Simulation summary

Q: What does DFT-r2SCAN give for Bi-doped 4H-SiC (P6₃mc, 0.781% of C sites substituted, 3.8×10²⁰ cm⁻³) (periodic charge-neutral dopants, site bordering 4 Si (h), lattice of the undoped crystal from r2SCAN, site point group 3m) (remark: not checked against measurements; another form is close in energy, and other methods may prefer it)?
A: The average first-shell distance around bismuth is 2.353 angstrom, the shortest nearest-neighbour bond length at the bismuth atom is 2.351 angstrom, the d_max(Bi–NN) is 2.359 angstrom, the magnitude of the Bi off-centring from the lattice site is 0.01 angstrom, the total magnetic moment per dopant is 0.45 Bohr magnetons and the avg. NN bond length of the replaced host atom (undoped) is 1.886 angstrom.